crystal, system, method, remark, base-10 logarithm of the zero-point-corrected forward rate in s⁻¹ at 125 °C, base-10 logarithm of the zero-point-corrected forward rate in s⁻¹ at 400 °C, base-10 logarithm of the reverse rate constant (s⁻¹) including zero-point energy at 125 °C, base-10 logarithm of the reverse rate constant (s⁻¹) including zero-point energy at 400 °C
"threefold-coordinated Si atom with one dangling bond and three O neighbours, near the interface between SiO2 and Si(110)", "4.3 Å into the amorphous SiO2 from interface 2, total charge 0, reaction: Si-H + H′2 → Si-H′ + HH′", HSE06 + transition-state theory with a kT/h prefactor, one path at one site in one model; a doubtful saddle; an unconfirmed saddle; this method missed its lab check, -18.4, -5.4, -19.7, -6.1
non-defective Hf–O bond near the monoclinic HfO2(001)/amorphous SiO2 interface, "0.3 Å into the monoclinic HfO2 from interface 1, total charge 0, reaction: Hf-O + H2S → Hf-SH + H-O", RPBE + transition-state theory with a kT/h prefactor, one path at one site in one model; not checked against measurements, 7.2, 9.8, 9.4, 11.1